With r2SCAN+rVV10, we obtain for TaNb₂VTe₈ in C2/m a magnetization M of 0.00 μ_B/atom.

With DFT (r2SCAN), we obtain for Hf5BN4 in I4/m a magnetization M of 0.00 μ_B/atom.

Calculations on Cd₄Te₂SeS in I4̄ with DFT (r2SCAN) yield a magnetization M of 0.00 μ_B/atom.

Calculations on Ba₆BiP₃ in P2₁/m with r2SCAN+rVV10 yield a magnetization M of 0.00 μ_B/atom.

With DFT (r2SCAN), we obtain for Ba₂MgAsP in Cmc2₁ a magnetization M of 0.00 μ_B/atom.

Calculations on Co₃Ir₂ in C2/m with DFT (r2SCAN) yield a magnetization M of 1.41 μ_B/atom.

With DFT (r2SCAN), we obtain for Fe5Ni in Cmmm a magnetization M of 2.44 μ_B/atom.

Calculations on La3Ga2Al9 in Immm with DFT (r2SCAN) yield a magnetization M of 0.00 μ_B/atom.

With r2SCAN+rVV10, we obtain for Ta₂Tc in I4/mmm a magnetization M of 0.00 μ_B/atom.

With DFT (r2SCAN), we obtain for NaNiSbO4 in Imma a magnetization M of 0.00 μ_B/atom.

Calculations on La₂AlSb₄ in P4̄m2 with r2SCAN+rVV10 yield a magnetization M of 0.00 μ_B/atom.

With DFT (r2SCAN), we obtain for Al₂Hf₅N₃ in R3̄m a magnetization M of 0.00 μ_B/atom.

Calculations on Zn₂GaO₂N in Cmc2₁ with r2SCAN+rVV10 yield a magnetization M of 0.00 μ_B/atom.

With DFT (r2SCAN), we obtain for V3GaC in Pnma a magnetization M of 0.00 μ_B/atom.

Calculations on CaBiO₂I in I4mm with r2SCAN+rVV10 yield a magnetization M of 0.00 μ_B/atom.

With DFT (r2SCAN), we obtain for Mg2ZnSe2S in Cmc21 a magnetization M of 0.00 μ_B/atom.

Calculations on AuZnAl in Fddd with DFT (r2SCAN) yield a magnetization M of 0.00 μ_B/atom.

With DFT (r2SCAN), we obtain for Co₂Sn₃S₃ in R3̄ a magnetization M of 0.00 μ_B/atom.

Calculations on Zr2IrZn in Fm-3m with DFT (r2SCAN) yield a magnetization M of 0.00 μ_B/atom.

Calculations on YMoN₃ in C2/c with DFT (r2SCAN) yield a magnetization M of 0.00 μ_B/atom.

With r2SCAN+rVV10, we obtain for RbLaS2 in R-3m a magnetization M of 0.00 μ_B/atom.

Calculations on CsSO₃F in P2₁/c with r2SCAN+rVV10 yield a magnetization M of 0.00 μ_B/atom.

Calculations on K3AlO3 in C2/m with DFT (r2SCAN) yield a magnetization M of 0.00 μ_B/atom.

Calculations on delafossite PdCrO₂ with DFT (r2SCAN) yield a magnetization M of 0.00 μ_B/atom.

Calculations on La2CdO4 in Pnma with DFT (r2SCAN) yield a magnetization M of 0.00 μ_B/atom.

Calculations on Cs₂MgSn in Cmcm with DFT (r2SCAN) yield a magnetization M of 0.00 μ_B/atom.

With DFT (r2SCAN), we obtain for Pd₂TiIn in Fm3̄m a magnetization M of 0.00 μ_B/atom.

With DFT (r2SCAN), we obtain for Ni2P in P-62m a magnetization M of 0.00 μ_B/atom.

With DFT (r2SCAN), we obtain for SrMg₅Sn₂ in Immm a magnetization M of 0.00 μ_B/atom.

With DFT (r2SCAN), we obtain for ScZr₂In in I4/mmm a magnetization M of 0.00 μ_B/atom.

With DFT (r2SCAN), we obtain for LaSnBi in P4/nmm a magnetization M of 0.00 μ_B/atom.

With DFT (r2SCAN), we obtain for stannite-type CuZn₂GaS₄ a magnetization M of 0.00 μ_B/atom.